thermal ALD of Mo on Mo(110) from MoH2(EtCp)2, then CH3CH2I, then H2 (doses: 10 Pa for 2 s then 100 Pa for 10 s then 100 Pa for 10 s, with 5 s purges) was studied in a mean-field microkinetic model on optB88-vdW//rev-vdW-DF2 (worse than guessing on published processes) (remark: this model missed its lab check; the precursor already loosens a ligand as it lands; the model has no sink for the precursor's carbon, so any that stays limits growth; no growth of Mo, with solid C favoured; that may be false, as this functional puts deposition too far uphill), where its net Mo growth per cycle at 200 °C equals 0.00 atoms/nm². Within a mean-field microkinetic model on rev-vdW-DF2 (worse than guessing on published processes), thermal ALD of MoSi2 on Si-terminated tetragonal MoSi2(112) from Mo((CH3)3CN)2(N(CH3)2)2, then Si2H6 (doses: 10 Pa for 2 s then 100 Pa for 10 s, with 5 s purges) (remark: this model missed its lab check; growth from the precursor alone may be false; the model has no sink for the precursor's carbon, so any that stays limits growth; saturation is unsure, as dense layers rebuild the surface; no growth of MoSi2, with solid Si3N4 favoured; that may be false, as this functional puts deposition too far uphill) is found to have a net Mo growth per cycle at 400 °C of 0.0058 atoms/nm² and a net Si growth per cycle at 400 °C of 0.011 atoms/nm².